ordered AlSe0.5S0.5, isolated sheet | DFT (PBE) (remark: doubtful) | valence band maximum below the vacuum level 6.0 eV
C2NbSb, isolated sheet | HSEsol (remark: doubtful) | valence band maximum below the vacuum level 6.3 eV